single iridium adatom at the B-type step edge, with its triangular microfacet, on rhodium (111) / transition-state theory on PBEsol (remark: the same calculation in r2SCAN+rVV10 missed its lab check on barriers; the adatom is metastable, as it's lower once it enters or rearranges the surface; the prefactor is assumed, and may be tenfold off; only a scale, as the barrier is under 3 kT) / rate per path of descending the step by exchange (100 °C): 1.4e+11 s⁻¹ / rate per path of descending the step by exchange (250 °C): 3e+11 s⁻¹ / rate per path of descending the step by exchange (400 °C): 4.6e+11 s⁻¹
isolated Au adatom at the A-type step (square microfacet) of Al(111) / transition-state theory on PBEsol with r2SCAN+rVV10's prefactor (remark: the same calculation in r2SCAN+rVV10 missed its lab check on barriers; the prefactor is assumed, and may be tenfold off; only a scale, as the barrier is under 3 kT) / rate per path of descending the step by exchange (25 °C): 1.3e+12 s⁻¹ / rate per path of descending the step by exchange (100 °C): 1.3e+12 s⁻¹ / rate per path of descending the step by exchange (250 °C): 1.3e+12 s⁻¹ / rate per path of descending the step by exchange (400 °C): 1.3e+12 s⁻¹
lone copper adatom at a B step on Cu(111) whose edge has ruthenium in every second site / transition-state theory on RPBE with PBEsol's prefactor (remark: the same calculation in r2SCAN+rVV10 missed its lab check on barriers; the added element's arrangement is assumed; the prefactor is assumed, and may be tenfold off) / rate per path of descending the step by exchange (25 °C): 4.5e+10 s⁻¹
lone iridium adatom at a B step on Ir(111) whose edge has manganese in every second site / transition-state theory on PBEsol (remark: the same calculation in r2SCAN+rVV10 missed its lab check on barriers; the adatom is metastable, as it's lower once it enters or rearranges the surface; the added element's arrangement is assumed; the prefactor is assumed, and may be tenfold off) / rate per path of descending the step by exchange (25 °C): 1.3e+09 s⁻¹ / rate per path of descending the step by exchange (100 °C): 5.8e+09 s⁻¹ / rate per path of descending the step by exchange (250 °C): 3.3e+10 s⁻¹ / rate per path of descending the step by exchange (400 °C): 8.7e+10 s⁻¹
a single Ti adatom at a close-packed step of Mo(110) / transition-state theory on r2SCAN+rVV10 (remark: this method missed its lab check on barriers; the slab's magnetism may be an artefact; the prefactor is assumed, and may be tenfold off) / rate per path of descending the step by exchange (25 °C): 0.00015 s⁻¹ / rate per path of descending the step by exchange (100 °C): 0.29 s⁻¹ / rate per path of descending the step by exchange (250 °C): 1600 s⁻¹ / rate per path of descending the step by exchange (400 °C): 190000 s⁻¹
single tantalum adatom at a close-packed step of W(110) / transition-state theory on r2SCAN+rVV10 (remark: this method missed its lab check on barriers; the slab's magnetism may be an artefact; the prefactor is assumed, and may be tenfold off) / rate per path of descending the step by exchange (25 °C): 1.3e-12 s⁻¹ / rate per path of descending the step by exchange (100 °C): 9.1e-08 s⁻¹ / rate per path of descending the step by exchange (250 °C): 0.029 s⁻¹ / rate per path of descending the step by exchange (400 °C): 33 s⁻¹
single ruthenium adatom at the B-type step edge, with its triangular microfacet, on platinum (111) / transition-state theory on r2SCAN+rVV10 with PBEsol's prefactor (remark: this method missed its lab check on barriers; the slab's magnetism may be an artefact; the prefactor is assumed, and may be tenfold off) / rate per path of descending the step by exchange (25 °C): 1.7e+07 s⁻¹ / rate per path of descending the step by exchange (100 °C): 1.9e+08 s⁻¹ / rate per path of descending the step by exchange (250 °C): 3e+09 s⁻¹ / rate per path of descending the step by exchange (400 °C): 1.4e+10 s⁻¹
single Ru adatom at a type-A step edge (square microfacet) of Ru(0001) with every third edge atom replaced by Ag / transition-state theory on RPBE with PBEsol's prefactor (remark: the same calculation in r2SCAN+rVV10 missed its lab check on barriers; the adatom is metastable, as it's lower once it enters or rearranges the surface; the added element's arrangement is assumed; the prefactor is assumed, and may be tenfold off) / rate per path of descending the step by exchange (25 °C): 18000 s⁻¹ / rate per path of descending the step by exchange (100 °C): 800000 s⁻¹ / rate per path of descending the step by exchange (250 °C): 6.3e+07 s⁻¹ / rate per path of descending the step by exchange (400 °C): 7.1e+08 s⁻¹
single Cu adatom at a close-packed step of fcc Co(100) / transition-state theory on r2SCAN+rVV10 with RPBE's prefactor (remark: this method missed its lab check on barriers; the prefactor is assumed, and may be tenfold off) / rate per path of descending the step by exchange (25 °C): 3.0 s⁻¹ / rate per path of descending the step by exchange (100 °C): 750 s⁻¹ / rate per path of descending the step by exchange (250 °C): 420000 s⁻¹ / rate per path of descending the step by exchange (400 °C): 1.4e+07 s⁻¹
single Ag adatom at an A-type step on Ag(111) / transition-state theory on RPBE with r2SCAN+rVV10's prefactor (remark: the same calculation in r2SCAN+rVV10 missed its lab check on barriers; the prefactor is assumed, and may be tenfold off) / rate per path of descending the step by exchange (25 °C): 8.1e+06 s⁻¹ / rate per path of descending the step by exchange (100 °C): 9e+07 s⁻¹ / rate per path of descending the step by exchange (250 °C): 1.4e+09 s⁻¹ / rate per path of descending the step by exchange (400 °C): 6.4e+09 s⁻¹